{"compound": "Ba12RhPd5", "space_group": "C2/m", "method": "r2SCAN+rVV10", "volume [Å³/atom]": 44.3}